First-principles data

crystal	symmetry	method	result
LiTlO2	I41/amd	r²SCAN	shortest Tl–O distance 2.24 Å; shortest Li–O distance 2.28 Å
Li2UMo2O10	P-1	r²SCAN	shortest Mo–O distance 1.74 Å; shortest U–O distance 1.81 Å; shortest Li–O distance 2.00 Å
Gd2NiO4	I4/mmm	r2SCAN+U	shortest Ni–O distance 1.90 Å; shortest Gd–O distance 2.19 Å
Nb$_{4}$B$_{3}$C$_{2}$	#63	r²SCAN	nearest-neighbour B–B distance 1.80 Å; shortest Nb–C distance 2.12 Å; shortest Nb–B distance 2.35 Å
Cu$_{4}$NiSi$_{2}$S$_{7}$	#1	r²SCAN	shortest Si–S distance 2.11 Å; shortest Ni–S distance 2.25 Å; shortest Cu–S distance 2.26 Å
Gd$_{2}$OS$_{2}$	#14	r²SCAN	shortest Gd–O distance 2.28 Å; shortest Gd–S distance 2.78 Å
BaZnBe$_{2}$(BO$_{3}$)$_{2}$F$_{2}$	#147	r²SCAN	shortest B–O distance 1.38 Å; shortest Be–F distance 1.62 Å; shortest Be–O distance 1.62 Å; shortest Zn–O distance 2.13 Å; shortest Ba–F distance 2.70 Å
ScNi$_{4}$Au	#216	r²SCAN	nearest-neighbour Ni–Ni distance 2.38 Å; shortest Ni–Au distance 2.80 Å; shortest Sc–Ni distance 2.81 Å